{"compound": "ScZr4N5", "space_group": "I4/m", "system": "(110) surface, 20.3 Å film", "method": "HSE06", "remark": "doubtful: it includes the strain energy of another functional's geometry", "γ_surf [J/m2]": 2.30}
{"compound": "MnIr2Al4", "space_group": "R-3m", "method": "MACE-MPA-0 (machine-learned potential)", "stiffness matrix element C44 [GPa]": 60.13, "Voigt-Reuss-Hill Poisson ratio ν_VRH": 0.296, "polycrystalline longitudinal elastic wave velocity vl [km/s]": 5.457, "aggregate shear-wave velocity VS [km/s]": 2.937, "ΘD (elastic) [K]": 395.5}
{"compound": "NaTl2CrCl6(10-10) slab", "space_group": "P-3m1", "system": "11.9 Å film", "method": "r2SCAN+rVV10", "electron affinity χ [eV]": 4.12}
{"compound": "LuSi", "space_group": "P21/m", "method": "PET-MAD-S 1.6 (machine-learned potential)", "cell volume per atom [A^3/atom]": 19.7}